First-principles data

optB88-vdW on rev-vdW-DF2 geometries gives an ordered monolayer of the thiol C8H18S (R-SH → RS* + H*, R = octyl, H* on a surface anion) on bare MgO(100) (3.79 molecules per nm², 1 per cell) (remark: this kind of calculation missed its lab check; such changes were mostly too negative; protons moved, so the layer isn't quite the equation's product) a vacuum level shift ΔE_vac on coating, excluding band bending of -0.97 eV.

r2SCAN on r2SCAN+rVV10 geometries predicts that the reaction Ta-O + H2S → Ta-SH + H-O of one molecule with one Ta-O bond in Ta2O5 in non-crystalline form (lowest of all such bonds tested) (remark: the same calculation in r2SCAN+rVV10 missed its lab check on reaction energies; a learned potential made the glass; the search is unsure in glasses with a metal; the attacked bond doesn't fully break) has a reaction energy ΔE referenced to the isolated molecule and the bare glass, negative if favorable of 0.32 eV.

DD-RSH-CAM gives a Si_S center in 1T-hafnium disulphide (remark: a charge may not be stable) an E(2−/−) - E_VBM of 1.81 eV and an E_CBM - E(2−/−) of 0.26 eV.

HSE06 predicts that a Cd_Si center in α-quartz silicon dioxide (space group P3221) (charge +1, spin 3/2, about C1 symmetry, nucleus: Si with 4 O at 1.60 to 1.67 Å, 1.67 Å from the atom with the most spin) (remark: a lower, rearranged state exists; the isotropic part lacks core polarization) has a ²⁹Si A-tensor principal component of least magnitude of 10.5 MHz, an intermediate-magnitude principal value of the ²⁹Si hyperfine tensor of 11.3 MHz and a silicon-29 hyperfine interaction along the principal axis of strongest coupling of 12.3 MHz.

B3LYP-D4/C-PCM gives the second intermediate in the aqueous cleavage of the Si-N bond of Si(NH2)2(OH)-NHSiH3 (a cluster model of silicon nitride) by HF (6 further explicit waters, etchant at 1 mol/L, associative path; at this point: adduct) an interatomic distance r(Si-N) for the bond to the departing group of 1.738 Å.

HSE06 on r2SCAN+rVV10 geometries predicts that Hf0.5Zr0.5O2, tetragonal, S.G. P42/nmc, cation sites 9.38% Ga and 9.38% V (no applied stress, one SQS realization with cell contents Hf13Zr13Ga3V3O64) (remark: not checked against measurements; the tetragonal cell is distorted, and is tetragonal only on average) has a HOMO energy relative to the polar Pca2_1 phase, anion-aligned of -0.05 eV and a CBM position referenced to the CBM of the polar Pca21 phase, using anion alignment of 0.40 eV.

HSE06 on r2SCAN+rVV10 geometries gives layered hexagonal (held flat) ZnO with Ga on 12.5% of the cation sites and compensating vacancies on 6.25% of the cation sites (stress-free, one quasi-random Zn39Ga6O48 cell) (remark: this method missed its lab check) a theoretical Eg (counting any defect levels) of 2.8 eV.

rev-vdW-DF2 predicts that an adsorbed layer of C2H5 on Al-terminated Ni2Al3(10-11) (supercell area of 1.21 nm²) (remark: not checked against measurements; a forced packing, past saturation) has a ΔEf per adsorbate at 9.1 nm^-2 vs. CH4(g) and H2(g), mean of 1.42 eV and a ΔEf per adsorbate at 9.9 nm^-2 vs. CH4(g) and H2(g), mean of 1.66 eV.

harmonic transition-state theory on r2SCAN+rVV10//rev-vdW-DF2 gives the reaction SiH3Cl* → SiH3* + Cl* on Si-terminated TaSi2(10-12) precovered with 9.2 Cl per nm² (supercell area of 1.53 nm²) (remark: the same calculation in rev-vdW-DF2 missed its lab check on clean surfaces' barriers; the layer has a lower arrangement that the search missed; the barrier may be too high, as the path starts above the reactants' lowest state; the surface itself rearranges; counts from the reactant's rearranged layer; the top may be too high, as its layer is in a higher form than the reactant's; may include a further rebuilding of the surface; the layer is metastable) a common logarithm of the reaction probability per surface collision from the gas phase at 300 °C, layer blocking not included of -28.7.

optB88-vdW on rev-vdW-DF2 geometries gives an ordered monolayer of the amine C18H39N (R-NH2 → RNH2*, R = octadecyl) on bare Cu(110) (4.46 molecules per nm², 2 per cell) (remark: this kind of calculation missed its lab check; such changes were mostly too negative; noisy by about 0.05 eV; a thicker slab binds a little more weakly) a work function change upon coating of -2.53 eV.

RPBE//rev-vdW-DF2 gives CH3CH2OH* → CH3CHOH* + H* on Mo(110) already carrying 8.9 × 10¹⁴ Cl adatoms/cm² (supercell area of 1.12 nm²) (remark: the layer rearranges into a higher form than its reference, and a lower one may exist; only an estimate, as no saddle converged; it binds differently on the clean surface; the top lies below the separated reactants or products) a ΔETS relative to the clean surface (gas-phase reference for both) of 1.60 eV.

RPBE//rev-vdW-DF2 predicts that the reaction Ir(Cp)* → Ir(cyclo[CCHCHCHCH])* + H* on Ir(100) has an activation energy from the adsorbed reactant of 1.86 eV.